WC run on (001) AgPdF4 surface in P2_1/c, no. 14, 5.6 Å thick film finished: E_vac − EF = 6.92 eV
r²SCAN+SOC run on TaSn3S6Se2, neutral S vacancy (site 6 of 6) in a sheet, 36-atom cell (remark: doubtful) finished: E_vac − EF = 5.24 eV
PBEsol run on (11-20) CuNiSr2P2 surface in P-6m2, no. 187, 9.9 Å thick film finished: E_vac − EF = 3.39 eV
r²SCAN+SOC run on (10-10) Rh3ZrY2 surface in P-3m1, no. 164, 8.2 Å thick film finished: E_vac − EF = 2.93 eV
r²SCAN+SOC run on (010) ZrHf3C2N2 surface in C2/m, no. 12, 4.9 Å thick film finished: E_vac − EF = 3.34 eV
HSE06 run on La2CrGa6 in Fm-3m, (110) surface, 9.4 Å film (remark: not the ground state) finished: E_vac − EF = 3.97 eV
HSE06 run on FeIr2Pt in I-4m2, (100) surface, 3.8 Å film finished: E_vac − EF = 5.00 eV
r2SCAN run on (100) Ni5Pd2Fe surface in I4/mmm, no. 139, 7.3 Å thick film finished: E_vac − EF = 4.75 eV
optB88-vdW run on (100) PdRhBaSb2 surface in P4/nmm, no. 129, 7.0 Å thick film finished: E_vac − EF = 3.40 eV
vdW-DF-cx run on (110) InCuCoNb surface in F-43m, no. 216, 10.8 Å thick film finished: E_vac − EF = 4.57 eV
PBEsol run on (11-20) Sn4NiPd2 surface in R-3m, no. 166, 10.5 Å thick film finished: E_vac − EF = 4.54 eV
WC run on Ti3Te, (111)-cut slab, thickness: approx. 7 Å finished: E_vac − EF = 3.92 eV